Calculated properties

| Crystal | Space group | Functional | Remark | Elastic constant C11 [GPa] | Elastic constant C12 [GPa] | Elastic constant C13 [GPa] | Elastic constant C33 [GPa] | Elastic constant C44 [GPa] |
|---|---|---|---|---|---|---|---|---|
| CsAgBr2 | R-3m | PET-OMAD-S (machine-learned potential) | - | 25.43 | 27.27 | 21.56 | 38.59 | 12.15 |
| silver hexafluorotitanate | P-31m | PET-MAD-S 1.6+D3(BJ) (machine-learned potential) | doubtful: the cell is unstable against strain in DFT | 71.39 | 59.83 | 67.72 | 84.56 | 5.96 |